We ran PET-OMat-S (machine-learned potential) on AgK₂NaO₂ in I4/mmm, no. 139 and found that its volume is 22.2 Å³ per atom.